Calculated properties

formula; space group; system; functional; mean NN distance [Å]; film thickness (nucleus to nucleus) [Å]; shortest nearest-neighbor distance [Å]
Nb3 O8 Ta1; Cmmm; (1 0 0) facet, film 3.5 angstroms in thickness; GGA-PBEsol; 1.969; 2.582; 1.936